Simulation summary

monoclinic Co2Rh5Ir2 (C2/m, No. 12); r2SCAN meta-GGA; magnitude of the Ir quadrupole coupling constant 70.4 MHz; highest ν_NQR(Ir) 35.3 MHz
PdAuAl (Cmcm); r2SCAN meta-GGA; magnitude of the Au quadrupole coupling constant 67.2 MHz; highest ν_NQR(Au) 33.8 MHz
orthorhombic BaHgSnSe4 (Ama2, No. 40); r²SCAN+rVV10; magnitude of the Hg quadrupole coupling constant 229 MHz; highest ν_NQR(Hg) 129 MHz
Pu2TcAu (P4/mmm); r2SCAN meta-GGA; magnitude of the Au quadrupole coupling constant 25.4 MHz; highest ν_NQR(Au) 12.7 MHz
La6NiIr2 (P21/c); r2SCAN meta-GGA; magnitude of the Ir quadrupole coupling constant 502 MHz; highest ν_NQR(Ir) 252 MHz
triclinic C10H24Br3HgN (P-1, No. 2); r²SCAN+rVV10; magnitude of the Hg quadrupole coupling constant 185 MHz; highest ν_NQR(Hg) 106 MHz
orthorhombic K2HgPo2 (Ibam, No. 72); r²SCAN+rVV10; magnitude of the Hg quadrupole coupling constant 17.5 MHz; highest ν_NQR(Hg) 9.87 MHz
monoclinic La2Au2Al3 (C2/m, No. 12); r2SCAN meta-GGA; magnitude of the Au quadrupole coupling constant 176 MHz; highest ν_NQR(Au) 88.0 MHz
MgIrIn (Pmmm); r2SCAN meta-GGA; magnitude of the Ir quadrupole coupling constant 358 MHz; highest ν_NQR(Ir) 195 MHz
CsK4AuAs2 (P63/mmc); r²SCAN+rVV10; magnitude of the Au quadrupole coupling constant 784 MHz; highest ν_NQR(Au) 392 MHz
tetragonal HfPd6Au2 (P4_2/mnm, No. 136); r2SCAN meta-GGA; magnitude of the Au quadrupole coupling constant 138 MHz; highest ν_NQR(Au) 69.0 MHz
tetragonal Cu2AuSnSe4 (I-42m, No. 121); r2SCAN meta-GGA; magnitude of the Au quadrupole coupling constant 24.1 MHz; highest ν_NQR(Au) 12.0 MHz
Ca5IrAu2 (Pbam); r2SCAN meta-GGA; magnitude of the Au quadrupole coupling constant 80.7 MHz; highest ν_NQR(Au) 44.2 MHz
monoclinic LaAuO3 (P2_1/m, No. 11); r2SCAN meta-GGA; magnitude of the Au quadrupole coupling constant 244 MHz; highest ν_NQR(Au) 131 MHz
tetragonal BaSrCa2Cu (P4/mmm, No. 123); r2SCAN meta-GGA; magnitude of the Sr quadrupole coupling constant 59.0 MHz; highest ν_NQR(Sr) 9.83 MHz; electric field gradient V_zz at Ca -3.74 ×10²¹ V/m²; asymmetry parameter η of the Ca EFG tensor 0.01; magnitude of the Ca quadrupole coupling constant 3.68 MHz; highest ν_NQR(Ca) 0.790 MHz
cubic Tb4MgIr (F-43m, No. 216); r2SCAN meta-GGA; magnitude of the Ir quadrupole coupling constant 560 MHz; highest ν_NQR(Ir) 280 MHz